[WC] CsAu (Pm-3m), +2.4% biaxial strain in the (110) plane, other dimensions held: computed smallest direct gap = 1.258 eV